Calculated properties

crystal	space group	system	theory	remark	theoretical band-gap energy [eV]
CuMnBiSe3 (copper manganese bismuth selenide)	P21/m, no. 11	(010) slab, 3.9-Å-thick slab	HISS	not the ground state	1.90
ScPdSi (scandium palladium silicide)	-	(11-20) film, roughly 11 angstroms thick, using the ordered phase's crystallographic axes, outermost palladium atoms replaced by nickel	PBEsol	-	0.00
La2YAlO6	P21/c	-	HSE06	-	6.22
ZrSnSe4	Imm2	sheet, 1 layer	LDA	-	0.38
Mg2ZnN2 (magnesium zinc nitride)	I4/mmm, no. 139	(110) slab, 6.6-Å-thick slab	HSE03	-	1.67
Ta4Nb3WIr2	Amm2	-	HSE06	-	0.00
TaNi4Ga	C2/m	(100) surface, 4.2 Å film	HISS	-	0.00
L21 MnPd2In	-	(110) slab, 4.5-Å-thick slab	PBEsol	-	0.00